HSE06-D3(BJ)//r2SCAN+rVV10 with a ωB97M-V cluster correction predicts that the etch step (*O)3SiCl + Cl2(g) → (*O)2SiCl2 + *OCl (Cl2 breaking the Si-O back bond) on α-cristobalite SiO2(101) with 4.9 single silanols per nm² (1.63 nm² cell) (remark: r2SCAN+rVV10 missed its lab check on barriers; a lower path may exist) has an energy barrier from the adsorbed reactants to the transition state of 3.44 eV, a TS energy relative to isolated reactants of 3.09 eV, an Ea,rev of 0.97 eV and an overall Ea (max. rise from any state to a later state) of 3.44 eV.
rev-vdW-DF2//r2SCAN+rVV10 predicts that the reaction GeCl2(g) → GeCl2* (addition to dangling bonds; the Ge atom bridges the two sites) at the two atoms of the upper terrace's last dimer (bare Si and bare Si) on otherwise H-passivated Si(001)-2×1 surface with rebonded SB steps (periodic surface cell, 4.73 nm²) (remark: r2SCAN+rVV10 missed its lab check on barriers; a lower path may exist) has an activation barrier from the adsorbed state of 0.33 eV, an ETS relative to separated reactants of -0.96 eV and an Ea,rev of 0.57 eV.